Simulation summary

Formula	Symmetry	Functional	Result
intermetallic V₂WCr₆	R-3, rhombohedral	r2SCAN meta-GGA	net magnetic moment μ 0.00 μB per atom
yttrium manganese telluride Y₂MnTe₄	Fd-3m, cubic	r²SCAN+rVV10	electron DOS effective mass 0.38 m_e; conduction band effective density of states N_c at 300 K 5.8e+18 per cm³; energy offset of the next same-spin conduction band 0.42 eV; effective mass of a hole (m*_h) 0.72 m_e; effective hole mass for density of states calculations 1.1 m_e; N_v at 300 K 2.7e+19 per cm³
cesium thallium yttrium fluoride CsTl₂YF₆	R-3, rhombohedral	HSE06 hybrid DFT	calculated minimum vertical gap between the valence and conduction bands 5.88 eV; calculated E_g^SOC 5.45 eV; calculated direct band gap with SOC 5.68 eV
VSbO₂F₆	P-1, triclinic	r²SCAN+rVV10	average Bader charge of V 2.45 e; average Bader charge of Sb 3.34 e; average Bader charge of O -0.97 e; average Bader charge of F -0.64 e
chromium uranium sulfide CrUS₃	Pnma, orthorhombic	r2SCAN meta-GGA	spectral position of the reflectivity minimum 560 nm; R_min at the reflectivity dip 24 %
NbVPd6	P4/mmm	r2SCAN meta-GGA	volume per atom 15.1 A^3/atom
nickel vanadium fluoride NiV₂F₁₂	P-1, triclinic	r²SCAN+U+rVV10	electron effective mass m_e* at 10° to [111] 20 m_e; m_n* at 11° to the bc-plane normal 24 m_e; electron effective mass m_e* at 23° to [01−1] 36 m_e
SrAg3Au9	C2/m	r2SCAN meta-GGA	D(E_F) 0.22 per eV per atom
radium strontium selenide Ra₂SrSe₃	P-3m1, trigonal	r²SCAN+rVV10	shortest Sr–Se distance 3.19 Å; shortest Ra–Se distance 3.37 Å
C₁₈H₄₆Cl₂N₂O₂Si₂	P-1, triclinic	r²SCAN+rVV10	m_n* at 9° to the bc-plane normal 0.82 m_e; conduction-band effective mass at 9° to the b direction 0.87 m_e
zinc vanadium fluoride ZnVF₅	P2₁/c, monoclinic	r²SCAN+U	volume per atom 12.2 A^3/atom
Hf3Au2Zn4	C2/m	r2SCAN meta-GGA	real dielectric function ε_1(633 nm) -1.4; imaginary dielectric function ε_2(633 nm) 23
intermetallic La₂AgZn	Pmm2, orthorhombic	r2SCAN meta-GGA	volume per atom 26.4 A^3/atom
intermetallic SrAl₂Sn₂	I4/mmm, tetragonal	r2SCAN meta-GGA	DOS(E_F) (with SOC) 0.33 per eV per atom
strontium bismuth phosphide Sr₆Bi₃P	P2₁/c, monoclinic	r²SCAN+rVV10	elastic constant C11 44.1 GPa; elastic constant C12 25.6 GPa; elastic constant C13 18.4 GPa; elastic constant C22 61.1 GPa; elastic constant C23 19.8 GPa; elastic constant C33 41.9 GPa
Sc2MgRuC	P4/mmm	r2SCAN meta-GGA	scandium 3d occupation number per atom 1.9; E_F-referenced center of mass of the occupied Sc 3d partial DOS -1.99 eV; ruthenium 4d occupation number per atom 7.2; E_F-referenced center of mass of the occupied Ru 4d partial DOS -2.67 eV; carbon 2p occupation number per atom 3.4; E_F-referenced center of mass of the occupied C 2p partial DOS -3.95 eV
Pt2Zn3	Fdd2	r2SCAN meta-GGA	400–700 nm absorption cross section per volume of a sphere in water in the small-particle limit 18 μm²/μm³; 700–1350 nm absorption cross section per volume of a sphere in water in the small-particle limit 5.8 μm²/μm³
intermetallic Ti₆NiGa₂	P-62m, hexagonal	r2SCAN meta-GGA	K_0 128 GPa
NaLaCoWO6	P21	HSE06 hybrid DFT	calculated electronic band gap 3.61 eV
intermetallic Fe₇Co	Cmmm, orthorhombic	r2SCAN meta-GGA	volume per atom 11.6 A^3/atom
intermetallic YAu₂Zn₂	I4/mmm, tetragonal	r2SCAN meta-GGA	volume per atom 19.2 A^3/atom
Bi2NiPdO6	P21/c	r²SCAN+U	elastic constant C11 178 GPa; elastic constant C12 89.0 GPa; elastic constant C13 53.8 GPa; elastic constant C22 181 GPa; elastic constant C23 88.1 GPa; elastic constant C33 193 GPa
SbP₅O₁₄	Pnma, orthorhombic	r2SCAN meta-GGA	E_hull 0.0 meV atom⁻¹; cohesive energy E_c 5.07 eV atom⁻¹; density 3.24 g cm⁻³; formation energy per atom including spin-orbit coupling -2.105 eV atom⁻¹
KFe₃(HPO₄)₂(H₂PO₄)F₂	C2/c, monoclinic	HSE06 hybrid DFT	calculated electronic band gap 3.84 eV